Ti2Cu3Al (No. 194), neutral Al on the Ti site, 36 atoms/cell by SOGGA -> density of states within about 0.4 eV of the Fermi level 0.855 states/eV per atom, spin polarisation near the Fermi level 16.51 %, net spin moment of the cell 12.95 μB, largest spin moment on one atom 0.877 μB
SrLa3Ti4O12 (No. 25), neutral Sr on the La site (site 3 of 3), 40 atoms/cell by r²SCAN -> density of states within about 0.4 eV of the Fermi level 0.342 states/eV per atom
Mg3Au2Zn4 (No. 12), Cd at the Zn position (next to 2 Au, 6 Mg and 2 Zn), on 1 of 16 sublattice sites by vdW-DF3-opt1 -> density of states within about 0.4 eV of the Fermi level 0.267 states/eV per atom
Ca2Ga2Al5 (No. 123), Si at the Ga position, on 1 of 8 sublattice sites by PBEsol -> density of states within about 0.4 eV of the Fermi level 0.332 states/eV per atom
SrAg2Zn (R-3m), neutral Zn vacancy, 32-atom cell by LDA -> density of states within about 0.4 eV of the Fermi level 0.415 states/eV per atom
CaCoGa6 (No. 123) by OFR2 -> density of states within about 0.4 eV of the Fermi level 0.431 states/eV per atom
PtCu2Al (No. 12), neutral Cu on the Pt site, 36 atoms/cell by HSE06 -> density of states within about 0.4 eV of the Fermi level 0.241 states/eV per atom
Sr3Zr2RuO9 (No. 123) by r²SCAN+D3(BJ)-ATM -> density of states within about 0.4 eV of the Fermi level 0.132 states/eV per atom, spin polarisation near the Fermi level -82.10 %, largest spin moment on one atom 1.263 μB
TiPd2 (I4/mmm), Cd substituting for Ti, 11.1% Cd by r²SCAN -> density of states within about 0.4 eV of the Fermi level 0.590 states/eV per atom
MnFeGe (No. 59), Co at the Fe position, on 1 of 8 sublattice sites by r²SCAN+rVV10 -> density of states within about 0.4 eV of the Fermi level 0.496 states/eV per atom, spin polarisation near the Fermi level -33.52 %, net spin moment of the cell 43.55 μB, largest spin moment on one atom 3.400 μB
Mo2CoNi (No. 139), neutral Co on the Mo site, 32 atoms/cell by r²SCAN+rVV10 -> density of states within about 0.4 eV of the Fermi level 0.729 states/eV per atom, spin polarisation near the Fermi level 21.35 %, net spin moment of the cell 10.9 μB, largest spin moment on one atom 1.839 μB
Ru2Al3 (I4/mmm), As substituting for Ru, 1 in 10 by PBEsol -> density of states within about 0.4 eV of the Fermi level 0.322 states/eV per atom